At the PBE+D3 level, orthorhombic MgZnSe2 [Cmmm] shows a formation energy per atom of -0.89 eV atom⁻¹. At the PBEsol level, rhombohedral PbFe2SnO6 [R3] (-2.4% uniaxial strain along [0001]) shows a cell length a of 5.417 Å, a lattice parameter c of 13.76 Å, a theoretical density of 7.602 g/cm³, a mean nearest-neighbour (NN) spacing of 2.004 Å, a shortest center-to-vertex distance in the Pb coordination polyhedron of 2.408 Å and a longest Pb–X distance (X = first-shell neighbor) of 2.581 Å. According to WC, RuCoPd2Si8 [P4mm] (+3% biaxial strain in the (001) plane) has a D(E) averaged from about 0.4 eV below to about 0.4 eV above E_F of 0.299 states/eV per atom. At the LDA (VWN) level, monoclinic Sn2SSe [P2_1/m] shows a computed energy band gap of 0.57 eV. According to PBEsol, an isolated sheet of titanium diselenide (TiSe2) has a cell length a of 3.463 Å, a mean nearest-neighbour (NN) spacing of 2.532 Å and a thickness d from the bottommost to the topmost atom of 3.109 Å. According to PBE, rhombohedral CdZnSi2O6 [R3] (+3% uniaxial strain along [1-100]) has a computed smallest direct gap of 3.090 eV. At the PET-OMat-S (machine-learned potential) level, rhombohedral Y2Pt2BiSb [R3m] shows a lowest zone-centre optic mode frequency (negative when imaginary) of 61.39 cm-1. According to revPBE, an isolated sheet of BiNbS2Se2 (+1.5% biaxial strain in its plane) (remark: doubtful) has an E_vac − E_CBM of 5.04 eV. At the PBEsol level, tetragonal Sn2STe [P4/nmm] (at 3 GPa) shows a volume of 26.1 Å³/atom. At the PBE level, hexagonal SiSn [P6_3mc] shows a total-energy difference E − E_Cm of -173.5 meV/atom. According to PW91, orthorhombic TaW2 [Fmmm] has a computed energy band gap of 0.00 eV. At the PBE level, an isolated sheet of tungsten telluride (WTe2) shows a computed energy band gap of 1.08 eV. According to GFN1-xTB (tight binding), orthorhombic GeSi7 [Amm2] (+0.5% uniaxial strain along [001]) (remark: without LO-TO splitting) has a highest Γ-point phonon frequency of 441 cm-1. At the PBEsol level, orthorhombic LuAP (LuAlO3) [Imma] (+3% shear strain between [100] and [010]) shows an electron effective mass m* of 0.61 m_0. At the PBE level, Zr3Nb2O10 [C2/m] (-2.4% uniaxial strain along [100]) (remark: doubtful: the average over energy may be far from the value at the Fermi level itself, and can even change the other way) shows a D(E) averaged from about 0.4 eV below to about 0.4 eV above E_F of 0.476 states/eV per atom. According to MACE-MPA-0 (machine-learned potential), orthorhombic Fe2Co2PtNi [Amm2] (+2% biaxial strain in the (001) plane) has a volume of 12.3 Å³/atom. At the PBE level, rhombohedral magnesium tin nitride (MgSnN2) [R3m] shows a C44 of 44.76 GPa. At the HSE06 level, rhombohedral Li2NbBiO6 [R3] shows a computed smallest direct gap of 2.926 eV. According to PBEsol, monoclinic YSc6N7 [C2/m] (+2% biaxial strain in the (010) plane) has a cell length a of 14.25 Å, a lattice constant b of 3.175 Å, a lattice parameter c of 8.012 Å, a theoretical density of 4.512 g/cm³, a mean nearest-neighbour (NN) spacing of 2.241 Å and a shortest center-to-vertex distance in the Y coordination polyhedron of 2.351 Å. According to LDA, an isolated sheet of GeSnS2Se2 (+2.4% uniaxial strain along a shortest lattice vector) has an electron effective mass m* of 0.35 m_0. At the PBE+D3(BJ) level, hexagonal MoSeTe [P6_3mc] (+0.5% biaxial strain in the (0001) plane) (remark: doubtful) shows a static dielectric constant of 17.6. At the SevenNet-0 (machine-learned potential) level, rhombohedral Na2Hf3Cl8 [R-3m] shows a C44 of 11.58 GPa, a Poisson's ratio from the Hill-averaged bulk and shear moduli of 0.319, a longitudinal wave speed c_L in a polycrystal of 3.591 km s⁻¹, a polycrystalline transverse sound velocity of 1.854 km s⁻¹ and a θ_D from the mean sound velocity of 216.6 K. At the PW91 level, orthorhombic HfTiSi4 [Amm2] shows a volume of 15.6 Å³/atom. At the r²SCAN+D3(BJ) level, W2SSeTe2 [P3m1] (-1.5% biaxial strain in the (0001) plane) shows an electron effective mass m* of 0.52 m_0. At the PET-OMat-S (machine-learned potential) level, beta-cobalt shows a Hill-averaged shear modulus G_H of 97.31 GPa, a Hill Young's modulus E_H of 244.9 GPa and a structural energy difference ΔE relative to the hcp phase of 17.66 meV/atom. In the lab, it shows a Young's modulus of 199.7 GPa (β (fcc), 298 K). In the lab, Co (P63/mmc) shows a shear modulus of 80 GPa (298 K). According to B3PW91, trigonal InAl2As3 [P3m1] (on the lattice of InAl2Sb3) has a computed energy band gap of 0.00 eV. According to WC, cubic trizinc diantimonide (Zn3Sb2) [Pn-3m] (at 1.5 GPa) has a volume of 24.1 Å³/atom. According to HSE06@PBE, monoclinic Ge4SSe2Te [Pm] (+1% uniaxial strain along [010], other dimensions held) has a computed smallest direct gap of 0.893 eV. According to r2SCAN, TaRu2 [Fd-3m] has a volume of 15.3 Å³/atom. At the PBEsol level, cubic strontium molybdate(IV) shows a volume of 12.3 Å³/atom. According to PBEsol, tetragonal sodium aluminium hydride has a lowest zone-centre optic mode frequency (negative when imaginary) of 123.8 cm-1. According to HSE06@PBE, orthorhombic antimony(III) selenide has a computed smallest direct gap of 1.392 eV. Experimentally, it has a smallest direct gap of 1.17 eV (orthorhombic, 298 K).